First-principles data

Formula, Space group, System, Theory, Remark, Result
OsRu3B8, No. 38, "neutral N interstitial defect (N(i)), 36-site supercell, all Δμ = 0 relative to the elemental phases", PET-OMat-S (machine-learned potential), -, E_f 3.07 eV
CdIn2, -, "slab model of the (001) surface, approx. thickness: 8 Å, orientation: {111} (parent cubic basis), substitution: Al for outermost In", LDA (VWN)+SOC, "doubtful: the k-mesh, or the interpolation on it, may be too coarse", electronic DOS in a window of about ±0.2 eV centered on the Fermi energy 0.761 states/eV per atom